First-principles data

According to HSE06, orthorhombic BaCuScTe3 in Cmcm, #63 has a phonon thermal conductivity in the direction of highest conductivity at 300 K from HSE06 Boltzmann transport calculations of 2.46 W/(m·K).

At the r2SCAN+DMFT at 600 K with a fixed double counting level, tetragonal Fe5Cu4 in I4/mmm, #139 shows a resistivity change with the assumed scattering rate scaled by 0.1 of 4 %, a DMFT power factor in the paramagnetic state at 600 K of 0.4 μW/(cm K²) and a paramagnetic-state electron thermal conductivity at 600 K from dynamical mean-field theory of 13.4 W/(m·K).

At the anisotropic Eliashberg theory in r2SCAN level, NaCl-type InTe shows a superconducting transition temperature from anisotropic Eliashberg theory with the r2SCAN functional of 3.4 K. In the lab, it shows a superconducting temperature of 3.5 K (NaCl type, metastable, retained from high pressure, approximate).

According to r2SCANh, CdInAlSe4 in I-4 has a clamped-ion dielectric permittivity ε(∞) of 5.70, a lowest zone-center optical phonon frequency of 63 cm-1 and a wavenumber of the highest vibrational mode at the Brillouin zone center with TO–LO splitting of 387 cm-1.